With DFT-r2SCAN, we obtain for SrLa3MgAlO8 [Amm2] a refractive indices for light polarised (along a) of 2.045, a refractive indices for light polarised (along b) of 2.037 and a refractive indices for light polarised (along c) of 2.102.

Calculations on triclinic Cu4Ga3AlSe8 [P1] with DFT-r2SCAN yield a refractive indices for light polarised (at θ = 83° from z and φ = −175° from x) of 2.959, a refractive indices for light polarised (at θ = 22° from z and φ = 77° from x) of 2.959 and a refractive indices for light polarised (at θ = 70° from z and φ = −83° from x) of 2.968.

With DFT-r2SCAN, we obtain for tetragonal AgCNH2S2 [I-42d] a refractive indices for light polarised (across c) of 2.284 and a refractive indices for light polarised (along c) of 2.158.

Calculations on Ag2TeSeS2 [Cc] with r2SCAN and r2SCAN+rVV10 yield a refractive indices for light polarised (at θ = 4° from z and φ = 180° from x) of 2.984, a refractive indices for light polarised (at θ = 86° from z and φ = 0° from x) of 3.191 and a refractive indices for light polarised (along b) of 3.192.

Calculations on Cu2CdSiSe2S2 [C2] with DFT-r2SCAN yield a refractive indices for light polarised (at θ = 63° from z and φ = 180° from x) of 2.722, a refractive indices for light polarised (along b) of 2.744 and a refractive indices for light polarised (at θ = 27° from z and φ = 0° from x) of 2.776.

With r2SCAN and r2SCAN+rVV10, we obtain for trigonal WMo2Se2S4 [P3m1] a refractive indices for light polarised (across c) of 3.789 and a refractive indices for light polarised (along c) of 2.304.

With DFT-r2SCAN, we obtain for rhombohedral Sr3Lu4O9 [R3] a refractive indices for light polarised (across c) of 1.922 and a refractive indices for light polarised (along c) of 1.951.

With DFT-r2SCAN, we obtain for tetragonal cadmium borohydride (Cd(BH4)2) [P42nm] a refractive indices for light polarised (across c) of 1.732 and a refractive indices for light polarised (along c) of 1.708.

Calculations on rhombohedral Ca3SiO5 [R3m] with DFT-r2SCAN yield a refractive indices for light polarised (across c) of 1.743 and a refractive indices for light polarised (along c) of 1.744. When it is measured, the refractive index is 1.723 (hatrurite, at 589 nm, in the basal plane) and the refractive index is 1.718 (hatrurite, at 589 nm, along c).

With r2SCAN and r2SCAN+rVV10, we obtain for triclinic ZnIn2SeS3 [P1] a refractive indices for light polarised (at θ = 69° from z and φ = 133° from x) of 2.424, a refractive indices for light polarised (at θ = 49° from z and φ = 22° from x) of 2.434 and a refractive indices for light polarised (at θ = 49° from z and φ = −118° from x) of 2.442.

With DFT-r2SCAN, we obtain for orthorhombic GeRuS [Pmn21] a refractive indices for light polarised (along a) of 4.023, a refractive indices for light polarised (along b) of 4.273 and a refractive indices for light polarised (along c) of 4.524.

Calculations on rhombohedral Ag3SF [R3] with DFT-r2SCAN yield a refractive indices for light polarised (across c) of 2.554 and a refractive indices for light polarised (along c) of 2.536.

Calculations on hexagonal SrSnSi3O9 [P-6c2] with DFT-r2SCAN yield a refractive indices for light polarised (across c) of 1.650 and a refractive indices for light polarised (along c) of 1.641.

With DFT-r2SCAN, we obtain for monoclinic LaHfF7 [P21] a refractive indices for light polarised (at θ = 82° from z and φ = 0° from x) of 1.476, a refractive indices for light polarised (along b) of 1.477 and a refractive indices for light polarised (at θ = 8° from z and φ = 180° from x) of 1.485.

Calculations on orthorhombic indium(III) sulfide (In2S3) [Cmc21] with DFT-r2SCAN yield a refractive indices for light polarised (along a) of 2.550, a refractive indices for light polarised (along b) of 2.318 and a refractive indices for light polarised (along c) of 2.615. In the lab, In2S3 (γ, P-3m1) shows a refractive index of 2.84 (300 K, Sb-doped) and a refractive index of 3.06 (300 K, As-doped).

Calculations on orthorhombic arsenic pentaselenide (As2Se5) [Fdd2] with r2SCAN and r2SCAN+rVV10 yield a refractive indices for light polarised (along a) of 2.651, a refractive indices for light polarised (along b) of 2.465 and a refractive indices for light polarised (along c) of 2.455. Experimentally, As2Se5 (amorphous, glass) has a refractive index of 2.653 (at 5000 nm).